| formula | symmetry | theory | remark | hole effective mass (harmonic mean over directions) [m_e] |
|---|---|---|---|---|
| rhombohedral Al4BP5 | R3m, No. 160 | PBEsol | - | 0.337 |
| trigonal NaAgPtCl6 | P312, No. 149 | PBEsol | doubtful | 2.114 |